r2SCAN+U run on Ca1 O6 Ra2 W1 (Fm3̄m) finished: theoretical density = 8.33 g cm⁻³, decomposition energy (negative if stable) = -85 meV per atom
r2SCAN+D4 run on Hf1 O4 Se1 (C2/c) finished: mean atomic volume = 15.1 Å³/atom
r2SCAN+rVV10 run on Ba1 S8 Sn7 (Cm) finished: ΔEf = -0.76 eV atom⁻¹
r2SCAN run on N4 Zr5 (I4/m) finished: signed spin polarisation of the current (majority +, minority −) = 0.00 %, minimum plasma energy ħω_p over all directions = 3.39 eV, ħω_p (largest principal component) = 4.25 eV, ρλ product = 13.6 10⁻¹⁶ Ω m², resistivity × electron MFP, best axis = 12.3 10⁻¹⁶ Ω m², ρ0λ along the worst transport axis = 17.4 10⁻¹⁶ Ω m²
linear response in r2SCAN run on Al1 Tb1 (Pm3̄m) finished: total EPC strength = 0.25
r2SCAN+rVV10 run on Bi4Ti3O12 (Aea2) finished: ΔEf = -2.36 eV atom⁻¹
Boltzmann equation in r2SCAN run on 2H-SiC (P63mc), temperature: 300, grain: 20 finished: lattice thermal conductivity (κxx + κyy + κzz)/3 at 300 K (r2SCAN, BTE) = 477.53 W/mK, 300 K lattice thermal conductivity (LTC) in the lowest-κ direction from r2SCAN Boltzmann transport calculations = 428.95 W/mK, lattice thermal conductivity anisotropy ratio κ_max/κ_min at 300 K (BTE, r2SCAN) = 1.17, r2SCAN Boltzmann-equation mean phonon linewidth relative to frequency at 300 K = 0.13 %, wave-like tunneling fraction of the lattice thermal conductivity at 300 K from the Boltzmann transport equation with r2SCAN = 0.01 %, average lattice thermal conductivity at 300 K for a grain size of 20 nm (r2SCAN) = 34.4 W/mK [measured: SiC (6H, P63mc): thermal conductivity 4.9 W/(cm K) (300 K)]
r2SCAN run on As3 Cs2 Na1 O9 (P6₃/m) finished: net magnetic moment μ = 0.00 μB per atom